{"formula": "monoclinic HfO2", "sg": "P21/c", "case": "Ba on Hf's site next to Ti on Hf's site, charge -1, spin 1/2, about C1 symmetry, nucleus: O with 3 Hf at 2.05 to 2.11 Å, 2.59 Å from the atom with the most spin", "xc": "PBEsol on HSE06 geometries", "remark": "this charge is never the stable one", "isotropic hyperfine interaction with the oxygen-17 nucleus [MHz]": -6.92, "¹⁷O dipolar hyperfine coupling T (A∥ = a_iso + 2T) [MHz]": -6.42, "¹⁷O quadrupolar coupling constant CQ [MHz]": -0.44, "∫(ρ↑ − ρ↓) dV over the atom's Voronoi cell [electrons]": 0.040}
{"formula": "InSb (F-43m) with Al on 3.12% of the In sites (4.5×10²⁰ cm⁻³)", "case": "periodic array of neutral dopants, at the undoped r2SCAN+rVV10 lattice, no spin-orbit coupling", "xc": "TASK on r2SCAN geometries", "remark": "not checked against measurements", "rms electron–impurity matrix element times supercell volume at momentum transfer 0.83 Å⁻¹, 0.74 eV from the band edge [eV Å³]": 32}
{"formula": "GaAs(110) with Ga-OH and As-H surface groups, one on each top Ga and As atom", "case": "reaction O-H* + SiH3(NiPr2) → O-SiH3* + HNiPr2 (first ligand exchange), 1.35 nm² supercell", "xc": "ωB97M-V//r2SCAN+rVV10", "remark": "not checked against measurements", "binding energy before reaction (negative if bound) [eV]": -0.70, "ΔE_rxn from the separated reactants to the separated products [eV]": -0.82, "reaction energy from separated reactants to adsorbed products, before desorption [eV]": -1.34, "energy of desorption of the gaseous product [eV]": 0.52}
{"formula": "α-cristobalite SiO₂(101) at a surface chlorine coverage of 4.9 nm⁻²", "case": "surface Cl atom (bonded to Si, and to Al of the adsorbate; level with the adsorbate-free surface's top heavy atom) beside reacted AlMe2Cl (split into CH3AlCl2 (with Cl from the slab, on Cl) and CH3 (on Si)), at a coverage of 0.61/nm²", "xc": "r2SCAN+rVV10", "remark": "other products may be lower", "Cl–Si bond length [Å]": 2.07, "surface–adsorbate Cl–Al bond length [Å]": 2.56}
{"formula": "La on Ru's site in a stack of amorphous Al2O3 between Ru(0001) electrodes", "case": "in the electrode's outer plane at interface 1, at a site bonded to 1 O + 9 Ru, 10.5×10¹³ per cm²", "xc": "r2SCAN", "remark": "one site in one model", "shortest bond length of the La atom, to O [Å]": 2.200, "net Bader charge of the La atom [e]": 1.43}
{"formula": "AlH3(N(CH3)3) adsorbed on Al-terminated D023-ZrAl3(110)", "xc": "rev-vdW-DF2", "remark": "this method missed its lab check on binding energies; some starts fell apart, so it may be short-lived", "harmonic-oscillator adsorption free energy at 10 Pa, 200 °C [eV]": -0.40, "harmonic-oscillator adsorption free energy at 10 Pa, 300 °C [eV]": -0.13, "harmonic-oscillator adsorption free energy at 10 Pa, 400 °C [eV]": 0.14}
{"formula": "free-standing α-Al₂O₃(01-12) slab (corundum, R-3c) with 8 cation layers", "case": "indexed on a 4.8 × 4.8 × 13.0 Å cell, 2×2 supercell, clean, 1 La substituting for Al per 97 Å² cell in the second cation layer", "xc": "PBEsol on r2SCAN+rVV10 geometries", "remark": "not checked against measurements", "solution energy (taking up hexagonal La2O3 and giving off corundum) [eV per La]": 2.880, "doping-induced shift of the dopant-side vacuum level relative to the far-side vacuum level [eV]": 0.15}
{"formula": "β-Si3N4(0001) with 6.0 NH2 and 6.0 NH per nm²", "case": "band of the antisymmetric N-H stretch of weakly hydrogen-bonded NH2 bonded to Hf and Si (the higher in wavenumber of 2 such; one mode per cell) at the reacting site after the step N-HfCl2(NH2)* + NH3 → N-HfCl(NH2)2* + HCl (earlier: HfCl4 binds at N-H and loses Cl as HCl, then NH3 replaces the grafted group's Cl with NH2, releasing HCl), 1.5 nm² cell", "xc": "rev-vdW-DF2", "remark": "such values missed their lab check in r2SCAN+rVV10; the product may have lower forms", "vibrational frequency in the harmonic approximation [cm⁻¹]": 3487}